At the HSE06 level, the (110) surface of Fr<sub>2</sub>TlRhF<sub>6</sub> (francium thallium rhodium fluoride) (space group Fm-3m) (d<sub>slab</sub> = 13.1 Å) shows a calculated energy band gap of 3.8 eV.

At the HSE06 level, the Ag-Al compound Ag<sub>4</sub>Al<sub>3</sub> (space group C2/m) shows a calculated energy band gap of 0.0 eV.

According to r²SCAN, the (100) surface of Sc5Fe (space group C2/m) (10.2 Å film) has a calculated energy band gap of 0.0 eV.

At the v2-sregTM level, CaLaSe<sub>2</sub> (calcium lanthanum selenide) (space group I4<sub>1</sub>/amd) shows a calculated energy band gap of 0.0 eV.

Experimentally, bulk CoGe2 (phase not stated) has a band gap of 0 eV (metallic, no gap). At the HSE06 level, the (100) surface of CoGe<sub>2</sub> (cobalt germanide) (space group C2/m) (d<sub>slab</sub> = 10.8 Å) shows a calculated energy band gap of 0.0 eV.

According to HISS, La<sub>2</sub>Pd<sub>6</sub>P (lanthanum palladium phosphide) (space group R-3m) has a calculated energy band gap of 0.0 eV.

According to r²SCAN, the (101) surface of Hf<sub>2</sub>Ti<sub>4</sub>In<sub>2</sub>C (hafnium titanium indium carbide) (space group I4/mmm) (d<sub>slab</sub> = 4.9 Å) has a calculated energy band gap of 0.0 eV.

At the HSE06 level, Mn3Ga2Al (space group Cmmm) shows a calculated energy band gap of 0.0 eV.

According to r2SCAN+D3(BJ)-ATM, the (010) surface of Ca-Ir-Ag compound Ca<sub>6</sub>IrAg<sub>5</sub> (space group Cmmm) (d<sub>slab</sub> = 7.6 Å) has a calculated energy band gap of 0.0 eV.

At the HISS level, the (100) surface of HfCoSi (hafnium cobalt silicide) (space group P4/nmm) (d<sub>slab</sub> = 7.4 Å) shows a calculated energy band gap of 0.0 eV.

At the r²SCAN level, the (110) surface of Ti3WRu2 (space group P4/mmm) (6.5 Å film) shows a calculated energy band gap of 0.0 eV.

At the r²SCAN level, the (100) surface of Cs<sub>2</sub>OsO<sub>2</sub>Cl<sub>4</sub> (space group I4/mmm) (d<sub>slab</sub> = 14.4 Å) shows a calculated energy band gap of 1.7 eV.

According to HSE06, a thin film exposing the (10-10) face of LiTl<sub>2</sub>TiCl<sub>6</sub> (lithium thallium titanium chloride) (thickness ≈ 12 Å, indices referred to the ordered cell, F substituted for the outermost Cl) has a calculated energy band gap of 2.9 eV.

According to HSEsol+SOC, the Rh-Pt-Ni-Al compound RhPt<sub>2</sub>Ni<sub>2</sub>Al<sub>5</sub> (space group P4/mmm) has a calculated energy band gap of 0.0 eV.

At the HSE06 level, the (100) surface of TiV3 (space group P4/nmm) (4.5 Å film) shows a calculated energy band gap of 0.0 eV.

According to PBEsol, the Ba-Ca-Pt-Ga compound BaCaPt<sub>2</sub>Ga<sub>2</sub> (space group C2/m) has a calculated energy band gap of 0.0 eV.

In experiments on bulk ZnTiO3 (R-3), the band gap is 3.06 eV. According to HISS, the (10-11) surface of hexagonal ZnTiO<sub>3</sub> (d<sub>slab</sub> = 16.7 Å) has a calculated energy band gap of 5.4 eV.

According to HSE06, a thin film exposing the (10-10) face of Ca-Hg-Sn compound CaHgSn (roughly 8 Å in thickness, outermost Hg sites occupied by Ag) has a calculated energy band gap of 0.0 eV.

At the HISS level, the (001) surface of ZrCuGe (zirconium copper germanide) (space group Pnma) (d<sub>slab</sub> = 14.6 Å) shows a calculated energy band gap of 0.0 eV.

According to LDA, a (110) film of MgNbCo2 (about 11 Å thick, with Ag for the outermost Mg) has a calculated energy band gap of 0.0 eV.

At the HSE06 level, the (100) surface of CdHgOSe (space group Pca21) (13.4 Å film) shows a calculated energy band gap of 0.9 eV.

According to vdW-DF3-opt2, the (100) surface of avogadrite (KBF4) (space group Pnma) (4.3 Å film) has a calculated energy band gap of 7.2 eV.

When GaAs (zincblende, F-43m) is measured, the band gap is 1.43 eV. At the HSE06 level, GaAs (gallium arsenide) (space group P4<sub>2</sub>/mnm) shows a calculated energy band gap of 1.3 eV.

According to HSE03, HfTaVC2 (space group R3m) has a calculated energy band gap of 0.0 eV.